First-principles data

With MACE-MPA-0 (machine-learned potential), we obtain for C2CrN2Ti3 [P-6m2, No. 187] a lowest Γ-point phonon frequency excluding acoustic modes (imaginary reported as negative) of 94.48 cm⁻¹.
With MACE-MPA-0 (machine-learned potential), we obtain for FePdTi2 [P4/mmm, No. 123] a lowest Γ-point phonon frequency excluding acoustic modes (imaginary reported as negative) of 93.54 cm⁻¹.
Calculations on Ba2TlPCl2 [P-6m2] (-1.5% uniaxial strain along [1-100]) with r2SCAN meta-GGA yield a lowest Γ-point phonon frequency excluding acoustic modes (imaginary reported as negative) of 26.27 cm⁻¹.
Calculations on CH7F5N6O2S [P-1, No. 2] with rVV10 yield a lowest Γ-point phonon frequency excluding acoustic modes (imaginary reported as negative) of 42.44 cm⁻¹.
Calculations on AgAu2Ta3Zn6 [Cmmm, No. 65] with DFT (PBEsol) yield a lowest Γ-point phonon frequency excluding acoustic modes (imaginary reported as negative) of 39.26 cm⁻¹.
Calculations on C6H4N2Se [P21/c, No. 14] (at 1.5 gigapascals) with PET-OMAD-S+D3(BJ) (machine-learned potential) yield a lowest Γ-point phonon frequency excluding acoustic modes (imaginary reported as negative) of 30.21 cm⁻¹.
Calculations on Nb6W [C2/m, No. 12] with PET-OMAD-S (machine-learned potential) yield a lowest Γ-point phonon frequency excluding acoustic modes (imaginary reported as negative) of 61.56 cm⁻¹.
Calculations on Hg2MgTe3 [P-3m1, No. 164] with BEEF-vdW yield a lowest Γ-point phonon frequency excluding acoustic modes (imaginary reported as negative) of -53.41 cm⁻¹.